DFT results

| crystal | system | theory | remark | reverse reaction barrier with respect to separately adsorbed products [eV] |
|---|---|---|---|---|
| dissociation of adsorbed Si2H6 into 2 adsorbed SiH3 on Mo(110) at an O precoverage of 8.0 nm⁻² | periodic surface cell of 1.12 square nanometres | rev-vdW-DF2 | this method missed its lab check on clean surfaces' barriers; the layer rearranges into a higher form than its reference, and a lower one may exist; an adsorbed state may be short-lived | 0.94 |